DFT results

crystal, symmetry, system, method, "mean width of the phonons, as a share of their frequency, at 300 K by the Boltzmann equation in HSE06 [%]"
pyrochlore Nd2Zr2O7, -, temperature: 300, Boltzmann equation in the hybrid HSE06, 10.79
In6 S7, "P2_1/m, no. 11", temperature: 300, Boltzmann equation in the hybrid HSE06, 16.14
Ga2 O7 Sb2 Sr1, "R32, no. 155", -, Boltzmann equation in the hybrid HSE06, 22.24